First-principles data

CsAuSiS3 (C2/m) by r2SCAN+rVV10 → principal EFG component Vzz at the Cs site 8.69 ×10²¹ V/m², η of the EFG at Cs 0.13, magnitude of CQ(Cs) 0.721 MHz, highest nuclear quadrupole resonance frequency of cesium 0.154 MHz, principal EFG component Vzz at the Si site -2.85 ×10²¹ V/m², η of the EFG at Si 0.88
Al4MnY (Pmma, no. 51) by DFT-r2SCAN → nearest-neighbour Mn–Al distance 2.36 Å, nearest-neighbour Y–Mn distance 2.92 Å